Calculated properties

Crystal, Case, Theory, Remark, Result
H/Ge(110) at a coverage of one H on every top-layer Ge atom, "etch step (*Ge)(*GeH)2Ge• + CCl4(g) → (*Ge)(*GeH)2GeCl + CCl3(g) (the dangling bond taking Cl from CCl4), 1.36 nm² supercell", HSE06-D3(BJ)//r2SCAN+rVV10, "its k-points omit Γ, so the gap may be too wide", "calculated initial thin-slab band gap including surface states 1.14 eV; pre-reaction highest occupied energy level of the slab with respect to vacuum -5.04 eV; slab LUMO energy vs. vacuum before the reaction step -3.90 eV; calculated electronic gap of the thin slab model at the TS geometry, counting surface states 1.02 eV; calculated band gap Eg of the thin slab after reaction (surface states included, any gas-phase product removed) 2.47 eV; vacuum-referenced energy of the slab's highest occupied state after reaction and desorption of any volatile product -5.38 eV"
(0001) face of β-Si₃N₄ carrying 6.0 Si–H and 6.0 NH per nm², "etch step (*N)2(*NH)SiH + HF(g) + NH3(g) → (*N)2(*NH)SiF + H2(g) + NH3(g) (HF replacing H, with NH3 as the proton's relay), 1.50 nm² supercell", HSE06-D3(BJ)//r2SCAN+rVV10, the saddle covers only part of the step, "calculated electronic gap of the thin slab model at the TS geometry, counting surface states 4.32 eV"
(2×1) Si(100) with one chlorine atom chemisorbed on each atom of the surface dimers, "etch step (*Ge)(*Si)(*SiCl)SiCl + Cl2(g) → (*Si)(*SiCl)SiCl2 + *GeCl (Cl2 breaking the Si-Ge back bond; Ge in place of one of the site's Si neighbours), 1.18 nm² supercell", HSE06-D3(BJ)//r2SCAN+rVV10, "its k-points omit Γ, so the gap may be too wide", "calculated initial thin-slab band gap including surface states 1.95 eV; pre-reaction highest occupied energy level of the slab with respect to vacuum -6.48 eV; slab LUMO energy vs. vacuum before the reaction step -4.53 eV; calculated band gap Eg of the thin slab after reaction (surface states included, any gas-phase product removed) 2.05 eV; vacuum-referenced energy of the slab's highest occupied state after reaction and desorption of any volatile product -6.58 eV; lowest unoccupied energy level of the slab relative to vacuum after the reaction step and removal of any gaseous product -4.53 eV"
α-quartz SiO2(10-10) with 7.6 vicinal silanols per nm², "etch step (*O)2Si(OH)2 + H2O(g) + H2O(g) → (*O)Si(OH)3 + *OH + H2O(g) (H2O breaking the Si-O back bond, with a second H2O as the proton's relay; once the site has reacted with 1 H2O), 1.31 nm² cell", HSE06-D3(BJ)//r2SCAN+rVV10, -, "calculated initial thin-slab band gap including surface states 7.45 eV; pre-reaction highest occupied energy level of the slab with respect to vacuum -9.45 eV; slab LUMO energy vs. vacuum before the reaction step -2.00 eV; calculated electronic gap of the thin slab model at the TS geometry, counting surface states 6.79 eV; calculated band gap Eg of the thin slab after reaction (surface states included, any gas-phase product removed) 7.36 eV; vacuum-referenced energy of the slab's highest occupied state after reaction and desorption of any volatile product -8.79 eV"